Q: What does B3LYP-D4/C-PCM with 12 explicit outer waters give for [Zr(CO3)(OH)2(H2O)3] in aqueous solution (pentagonal bipyramidal, singlet, ligand bound by 2 O; ligand, in any protonation state: carbonate)?
A: The mean bond length from Zr to the ligand's O is 2.207 Å, the mean bond length from Zr to hydroxide is 2.045 Å, the mean bond length from Zr to water is 2.253 Å, the number of hydrogen bonds donated to the outer waters is 6 and the number of hydrogen bonds accepted from the outer waters is 4.

Task: estimate the B3LYP-D4/C-PCM with 12 explicit outer waters result for [Zr(O2)2(H2O)4] in aqueous solution (dodecahedral, singlet, ligand bound by 4 O; ligand, in any protonation state: peroxide).
Answer: mean bond length from Zr to the ligand's O 2.090 Å, mean bond length from Zr to water 2.296 Å, number of hydrogen bonds donated to the outer waters 8 and number of hydrogen bonds accepted from the outer waters 6